DFT (PBE) run on tetragonal CuCo2 (110) surface [I4/mmm, #139], 3.6 Å thick film finished: E_vac − EF = 4.73 eV
revTPSS run on Sb2Se2Te [R3m], neutral Sb interstitial, under +2% of biaxial strain in the (0001) plane, 35-atom cell, from the pure elements (remark: doubtful: it includes the strain energy of another functional's geometry) finished: E_form = 2.04 eV
DFT (PBEsol) run on monoclinic Ag2Pt3 [C2/m, #12] finished: minimum optical phonon frequency ω_min at the Γ point (imaginary modes negative) = 96.32 1/cm
DFT (PBE) run on Ba2Sn2HfZr3O12 [Cm] finished: enthalpy of mixing ΔH_mix from the Pmm2 end members BaSnZr2O6 and BaSnHf2O6 = 0.187 meV atom⁻¹
DFT (PBEsol) run on BaZnF4 [Cmc21], (110) surface, 12.1 Å film finished: valence band maximum below the vacuum level = 6.14 eV
DFT (PBEsol) run on tetragonal IrRu (110) surface [P4/mmm, #123], 5.7 Å thick film finished: E_vac − EF = 5.38 eV
DFT (PBEsol) run on monoclinic ZrHf5N6 [P2/m, #10] finished: density of states within about 0.4 eV of the Fermi energy = 0.292 states/eV per atom
r2SCAN meta-GGA run on monoclinic ordered Zr0.5Ti0.5GeSi (100) surface [C2, #5], 8.7 Å thick film finished: calculated bandgap = 0.00 eV
DFT (PBE) run on rhombohedral ordered AlAs0.5Sb0.5 (11-20) surface [R3m, #160], 6.3 Å thick film finished: EA = 5.02 eV
DFT (PBE) run on cubic In3Na [Fm-3m, #225] finished: atomic volume = 26.9 Å³ per atom
r2SCAN meta-GGA run on zinc-blende AlN (110) surface, 9.3 Å thick film finished: surface energy γ = 2.54 J m-2
PBE+D3(BJ) run on trigonal ordered InTe0.25Se0.5S0.25 [P3m1, #156], P replacing Se (site 2 of 2), 12.5% P-doped finished: lattice parameter a = 4.068 angstrom, lattice parameter c = 16.55 angstrom, avg. dopant–NN distance (3 neighbors) = 2.521 angstrom, ΔV/V (per-atom volumes) = -0.596 %
DFT (PBEsol) run on orthorhombic IrGe [Pnma, #62] finished: density of states within about 0.2 eV of the Fermi energy = 0.559 states/eV per atom
DFT-LDA run on PbTiCl3I3 [P3] (remark: doubtful) finished: CBM effective mass = 4.58 m_0
PET-OMat-S+D3(BJ) (machine-learned potential) run on trigonal ordered WS1.75Se0.25 [P3m1, #156], Fe replacing W (site 1 of 4), 1/16 substitution finished: substitution energy E_sub = 2.32 eV
PBE+D3(BJ) run on rhombohedral ordered Mo0.25W0.75S2 [R3m, #160], 2D form, 2-layer finished: CBM effective mass = 0.75 m_0
PBE+D3(BJ) run on trigonal ordered W0.5Mo0.5SSe [P3m1, #156], Br replacing S (next to 3 Mo), 1/8 substitution (remark: doubtful) finished: total spin magnetic moment of the cell = 0.117 Bohr magnetons, highest spin magnetic moment among all atomic sites = 0.032 Bohr magnetons
DFT-LDA run on trigonal ordered Al0.5Ga0.5N [P3m1, #156], neutral H in an interstitial position, 36 atoms per supercell finished: maximum host-atom displacement = 0.509 angstrom
DFT (PBE) run on Na2AgCuO4 [P-1] finished: lattice parameter a = 3.645 angstrom, unit cell dimension b = 5.478 angstrom, lattice parameter c = 5.573 angstrom
DFT (PBEsol) run on orthorhombic Mo2Ti [Fmmm, #69], Zr replacing Ti, 12.5% Zr-doped finished: lattice parameter a = 3.131 angstrom, unit cell dimension b = 4.537 angstrom, lattice parameter c = 13.18 angstrom, avg. dopant–NN distance (8 neighbors) = 2.772 angstrom, ΔV/V (per-atom volumes) = 1.344 %
PET-OMat-S (machine-learned potential) run on D019 SnTi3 (0001) surface [P63/mmc, #194], 9.5 Å thick film finished: surface energy γ = 1.35 J m-2
DFT (PBEsol) run on β-Nb2N [P-31m], neutral Nb interstitial, 27-atom cell finished: maximum host-atom displacement = 0.421 angstrom
rev-vdW-DF2 run on tetragonal InTlSe2 finished: calculated bandgap = 0.59 eV; vs measured: band gap 1.22 eV (single crystal, 300 K, indirect)
r2SCAN meta-GGA run on orthorhombic Hf2CN (010) surface [Pmmn, #59], 6.9 Å thick film (remark: doubtful: it includes the strain energy of another functional's geometry) finished: surface energy γ = 1.86 J m-2
DFT (PBEsol) run on orthorhombic Rh3Te2 (100) surface [Cmcm, #63], 3.7 Å thick film finished: E_vac − EF = 4.56 eV
DFT (PBEsol) run on monoclinic ordered Mg0.75Zn0.25O (010) surface [C2/m, #12], 6.0 Å thick film finished: valence band maximum below the vacuum level = 4.82 eV
HSE03 run on ordered In0.75Ga0.25Se0.625S0.375, 2D form finished: calculated bandgap = 2.19 eV
r2SCAN+rVV10 run on orthorhombic SnTiZr2N4Cl4 [Fmm2, #42], neutral Ti-on-Zr antisite defect, 36-atom cell, μi = μi(pure element) finished: E_form = 0.73 eV
r2SCAN meta-GGA run on tetragonal Fe2CaPAs [I4mm, #107] (remark: doubtful: it includes the strain energy of another functional's geometry) finished: ΔHf = -0.54 eV/atom
PW91 run on rhombohedral ordered Mg0.5Hg0.5Se0.5Te0.5 [R3m, #160], Tl replacing Hg, 14.3% Tl-doped (remark: doubtful: the moment doesn't fit the electron count, so bands are partly filled on this k-mesh) finished: total spin magnetic moment of the cell = 0.548 Bohr magnetons, highest spin magnetic moment among all atomic sites = 0.092 Bohr magnetons
r2SCAN+SOC run on Tl2WCl6 [Fm-3m], (111) surface, 17.4 Å film finished: density of states within about 0.2 eV of the Fermi energy = 1.075 states/eV per atom
PBE0 run on trigonal SnHfS4 [P-3m1, #164], neutral S-on-Sn antisite defect, 24 atoms per supercell finished: calculated largest energy gap near the Fermi level = 2.492 eV, calculated energy gap between occupied and unoccupied states = 2.492 eV